Within r²SCAN+SOC, Hf(Zr) (next to 8 In, 1 Mg and 3 Zr) in MgZr5In6 (P-1, triclinic) (1/10 substitution) is found to have a near-Fermi-level density of states (DOS, window half-width ≈ 0.4 eV) of 0.543 states/eV per atom.
Within DFT-PBEsol, a neutral Zr-on-In antisite (12-fold site) in ZrIrIn5 (P4/mmm) (28-atom cell) is found to have a near-Fermi-level density of states (DOS, window half-width ≈ 0.4 eV) of 0.477 states/eV per atom.
Va(Sc)^0 in Y2ScGa6 (P-31m, trigonal) (54 atoms per supercell) was studied in HSE12, where its near-Fermi-level density of states (DOS, window half-width ≈ 0.4 eV) equals 0.301 states/eV per atom.
Within MN12-SX, InSb (Cmcm) is found to have a near-Fermi-level density of states (DOS, window half-width ≈ 0.4 eV) of 0.345 states/eV per atom.
Au(Ag) (site 1 of 3) in Pt3Ag5 (R-3m, rhombohedral) (1/20 substitution) was studied in DFT (LDA), where its near-Fermi-level density of states (DOS, window half-width ≈ 0.4 eV) equals 0.453 states/eV per atom.
Ir substituting for Ru in hcp Ru (P63/mmc) (1 in 36) was studied in N12, where its near-Fermi-level density of states (DOS, window half-width ≈ 0.4 eV) equals 0.829 states/eV per atom.
GaSiTe4 (I-4, tetragonal) was studied in optB88-vdW, where its near-Fermi-level density of states (DOS, window half-width ≈ 0.4 eV) equals 0.631 states/eV per atom.
Within AM05, Cu(Ag) in LaRhAgGa2 (Cmme, orthorhombic) (1/6 substitution) is found to have a near-Fermi-level density of states (DOS, window half-width ≈ 0.4 eV) of 0.538 states/eV per atom.
NbW4CN4 (P3m1, trigonal) was studied in DFT-PBEsol, where its near-Fermi-level density of states (DOS, window half-width ≈ 0.4 eV) equals 0.376 states/eV per atom, its arithmetic mean of the Voigt and Reuss shear moduli equals 195.7 GPa, its Young's modulus (Voigt–Reuss–Hill average) equals 502.4 GPa, its C11 equals 673.0 GPa, its C12 equals 199.2 GPa and its C13 equals 248.7 GPa.
Pt(Ag) (site 4 of 5) in Ag5Al7 (Pm, monoclinic) (1/10 substitution) was studied in DFT-PBEsol, where its near-Fermi-level density of states (DOS, window half-width ≈ 0.4 eV) equals 0.316 states/eV per atom.
Within DFT-PBEsol, Zn(Ga) (4-fold site) in Sr2Au4Ga3Ge (C222, orthorhombic) (1/9 substitution) (remark: doubtful: it relaxed to a cell whose proportions differ from the given one's by over 8%) is found to have a near-Fermi-level density of states (DOS, window half-width ≈ 0.4 eV) of 0.411 states/eV per atom.
Within MS-B86bl, ScRhGaAl4 (P4/mmm, tetragonal) is found to have a near-Fermi-level density of states (DOS, window half-width ≈ 0.4 eV) of 0.284 states/eV per atom.
Mo2P3 (P-6m2) was studied in DFT (r2SCAN), where its near-Fermi-level density of states (DOS, window half-width ≈ 0.4 eV) equals 0.201 states/eV per atom.
HfZrTaS6 (P312, trigonal) was studied in HSE06+D3(BJ), where its near-Fermi-level density of states (DOS, window half-width ≈ 0.4 eV) equals 0.336 states/eV per atom.
LaPt3Sn (P2, monoclinic) was studied in hybrid DFT (HSE06), where its near-Fermi-level density of states (DOS, window half-width ≈ 0.4 eV) equals 0.343 states/eV per atom.
La3PdAl3Si2 (P31m, trigonal) was studied in OFR2, where its near-Fermi-level density of states (DOS, window half-width ≈ 0.4 eV) equals 0.477 states/eV per atom.